Computed values

Task: estimate the r2SCAN+rVV10 result for CoRhMoTa [Pmmm, orthorhombic] (under 7.5 GPa pressure).
Answer: average volume per atom 13.8 Å^3/atom